Computed values

CuLiO<sub>4</sub>Sb in Imma by HSE06 → calculated min. direct gap 3.38 eV
FeKMo<sub>2</sub>O<sub>8</sub> in P-3m1 by r²SCAN → max. atomic moment 3.94 Bohr magnetons, saturation magnetic polarisation J<sub>s</sub> 0.00 T, ferromagnetic stabilization energy relative to the lowest competing magnetic order -4 meV per magnetic atom
HfO<sub>4</sub>Th in C2/c by r²SCAN → E<sub>form</sub> -3.96 eV atom⁻¹
Au<sub>2</sub>Si<sub>2</sub>Th in I4/mmm by GGA-PBE → net spin moment 0.00 μ_B/atom
BaMnNiP2 in P4/nmm by r²SCAN → max. atomic moment 3.65 Bohr magnetons, saturation magnetic polarisation J<sub>s</sub> 0.00 T, magnitude of the spin polarization at the Fermi level 0.0 %, ferromagnetic stabilization energy relative to the lowest competing magnetic order -513 meV per magnetic atom
LaMgPdHg in Cmc21 by GGA-PBE → E<sub>form</sub> -0.62 eV atom⁻¹
B<sub>4</sub>Ir<sub>4</sub>Sr in P4<sub>2</sub>/n by GGA-PBE → net spin moment 0.00 μ_B/atom
CaBeSiO4 in I-4 by r²SCAN → E<sub>form</sub> -3.17 eV atom⁻¹
MnNbZn in P-62m by r²SCAN → volumetric mass density 7.65 g cm⁻³, crystal binding energy relative to isolated atoms 3.71 eV atom⁻¹, total density of states (TDOS) at E<sub>F</sub> 0.504 per eV per atom
LaLiO<sub>2</sub> in I4<sub>1</sub>/amd by HSE06 → calculated min. direct gap 4.30 eV
Cs<sub>2</sub>F<sub>6</sub>Pb in P-3m1 by r2SCAN+rVV10 → volumetric mass density 5.67 g cm⁻³, energy above the lowest-energy combination of other phases -64 meV atom⁻¹, crystal binding energy relative to isolated atoms 3.81 eV atom⁻¹
AlBO<sub>4</sub>V in Pnma by r²SCAN → E<sub>form</sub> -2.76 eV atom⁻¹